DFT results

crystal	symmetry	functional	mean Ti–neighbor distance (12 nearest neighbors) [Å]	mean Pt–neighbor distance (12 nearest neighbors) [Å]
Cu8TiPt2	Cm	DFT-r2SCAN	2.620	2.619